Computed values

## BiCsTe2 (No. 166)
PET-OMAD-S (machine-learned potential) results
elastic constant C44: 17.48 GPa
Poisson's ratio (Hill): 0.281
longitudinal sound speed in the polycrystalline material: 2.488 km s⁻¹
polycrystalline transverse sound velocity: 1.374 km s⁻¹
Debye characteristic temperature from elastic data: 133.4 K

## α-PbO2-type TiO2, +3.6% [001]/[100] shear strain
CHGNet 0.3.0 (machine-learned potential) results
elastic strain energy: 3.861 meV per atom
shear component of the stress tensor: 3.199 GPa